First-principles data

BaCoO3 [Cmcm] by r2SCAN+rVV10 => formation energy per atom -1.96 eV/atom
TiNbAlN [P-6m2] by DFT-PBEsol => formation energy per atom -1.08 eV/atom
Ba5AuAg4 [P4/mmm] by r2SCAN+rVV10 => formation energy per atom -0.32 eV/atom
FrCrSe2 [R3m] by hybrid DFT (HSE06) (remark: doubtful: it includes the strain energy of another functional's geometry) => formation energy per atom -0.97 eV/atom
Si2S3O [C2] by hybrid DFT (HSE06) => formation energy per atom -1.20 eV/atom
Cr3Ru [P4/mmm] by SevenNet-l3i5 (machine-learned potential) (remark: doubtful: it relaxed to a cell whose proportions differ from the given one's by over 8%) => formation energy per atom 0.00 eV/atom
Sn3Si2C [Cm] by PET-OMAD-S (machine-learned potential) => formation energy per atom 0.37 eV/atom
NbNi2Zn3 [P4/mmm] by DFT-PBEsol => formation energy per atom -0.19 eV/atom
Ba2Mg4Te5S [C2] by PET-OMat-S (machine-learned potential) => formation energy per atom -1.18 eV/atom
NbV2 [P6_3/mmc] by PET-OMAD-S (machine-learned potential) => formation energy per atom -0.01 eV/atom
Ni8Cu2Au [C2/m] by PET-OMat-S (machine-learned potential) => formation energy per atom 0.05 eV/atom
HfCoGe2 [P4/nmm] by GAM (remark: doubtful: it includes the strain energy of another functional's geometry) => formation energy per atom -0.38 eV/atom
AgGeSeS2 [C2/m] by rVV10 => formation energy per atom -0.21 eV/atom
Fe5Pt4Pd [P2/m] by DFT (r2SCAN) => formation energy per atom -0.30 eV/atom
ZrPd2Au [I4/mmm] by DFT-PBEsol => formation energy per atom -0.76 eV/atom
TaNbCl6Br2 [C2] by rev-vdW-DF2 => formation energy per atom -1.41 eV/atom
TaAuAg [P4/nmm] by hybrid DFT (HSE06) (remark: doubtful: it includes the strain energy of another functional's geometry) => formation energy per atom -0.09 eV/atom
ScNb2Si2 [P4/mbm] by DFT (LDA) (remark: doubtful: it includes the strain energy of another functional's geometry) => formation energy per atom -0.77 eV/atom
K4Cu2AsSb [Amm2] by hybrid DFT (HSE06) => formation energy per atom -0.43 eV/atom
MnPt2Al4 [R-3m] by BEEF-vdW (remark: doubtful: it includes the strain energy of another functional's geometry) => formation energy per atom -0.74 eV/atom
Sc3Rh2PdGa3 [P-62m] by optB88-vdW (remark: doubtful: it includes the strain energy of another functional's geometry) => formation energy per atom -0.89 eV/atom
LiCd2GaSe4 [I-42m] by DFT-PBEsol => formation energy per atom -0.72 eV/atom
BaRuO4 [P2_1/c] by hybrid DFT (HSE06) => formation energy per atom -1.64 eV/atom
Li2ZnSiS4 [I-4] by PET-OMat-S (machine-learned potential) => formation energy per atom -1.03 eV/atom